First-principles data

r2SCAN predicts that tetragonal BaMg4Ge2Si (P4/mmm) has a quadrupole coupling size (Mg) of 0.872 MHz, a highest NQR line (Mg) of 0.251 MHz, a field gradient Vzz (Ge) of 12.2 ×10²¹ V/m², a field gradient's asymmetry (Ge) of 0.00, a quadrupole coupling size (Ge) of 57.9 MHz and a highest NQR line (Ge) of 9.65 MHz.
r2SCAN predicts that monoclinic Y3CuSn3 (C2/m) has a nearest neighbours (Cu–Sn) of 2.61 Å, a nearest neighbours (Sn–Sn) of 2.98 Å and a nearest neighbours (Y–Sn) of 3.04 Å.